| crystal | symmetry | case | theory | result |
|---|---|---|---|---|
| monoclinic TiNb$_{2}$TaO$_{8}$ | Pm | +0.8% biaxial strain in the (010) plane | DFT-r2SCAN | longest Ta–neighbour distance in the first coordination sphere 2.026 angstrom; out-of-plane strain normal to (010) -0.665 % |
| monoclinic TaNbO$_{5}$ | Pm | +1% uniaxial strain along [100] | DFT-PBEsol | longest Ta–neighbour distance in the first coordination sphere 2.148 angstrom; mean transverse strain ε$_{trans}$ -0.309 % |
| monoclinic Ta$_{3}$NbO$_{10}$ | Pm | +1.2% biaxial strain in the (001) plane | DFT (LDA) | longest Ta–neighbour distance in the first coordination sphere 2.028 angstrom; out-of-plane strain normal to (001) -0.360 % |
| orthorhombic chromium(III) tantalate | Cmmm | -3% biaxial strain in the (001) plane | DFT-PBE | longest Ta–neighbour distance in the first coordination sphere 2.011 angstrom; out-of-plane strain normal to (001) 1.959 % |
| orthorhombic TaAsO$_{5}$ | Pnma | - | DFT-PBE | longest Ta–neighbour distance in the first coordination sphere 2.038 angstrom |
| monoclinic Ta$_{3}$Ge$_{2}$Si$_{4}$ | C2 | +2% uniaxial strain along [100] | DFT-PBE | longest Ta–neighbour distance in the first coordination sphere 3.297 angstrom; mean transverse strain ε$_{trans}$ -0.328 % |
| Ta2W2Mo | Fmm2 | -0.8% uniaxial strain along [001] | DFT-PBEsol | longest Ta–neighbour distance in the first coordination sphere 3.287 angstrom; mean transverse strain ε$_{trans}$ 0.264 % |
| Y2TaNbO8 | C2 | +1.5% uniaxial strain along [010] | DFT-r2SCAN | longest Ta–neighbour distance in the first coordination sphere 1.937 angstrom; mean transverse strain ε$_{trans}$ -0.312 % |
| B-Ta2O5 | C2/c | +1.2% biaxial strain in the (001) plane | DFT-r2SCAN | longest Ta–neighbour distance in the first coordination sphere 2.157 angstrom; out-of-plane strain normal to (001) -0.929 % |
| monoclinic ScTaMo$_{2}$ | P2/m | +1% biaxial strain in the (001) plane | DFT-PBE | longest Ta–neighbour distance in the first coordination sphere 3.296 angstrom; out-of-plane strain normal to (001) -1.073 % |
| orthorhombic TiTaWMo | Cmm2 | -1.6% biaxial strain in the (010) plane | DFT (LDA) | longest Ta–neighbour distance in the first coordination sphere 2.780 angstrom; out-of-plane strain normal to (010) 1.889 % |
| orthorhombic TaNbN$_{2}$ | Pmm2 | +2.4% biaxial strain in the (100) plane | DFT-PBE | longest Ta–neighbour distance in the first coordination sphere 2.262 angstrom; out-of-plane strain normal to (100) -0.779 % |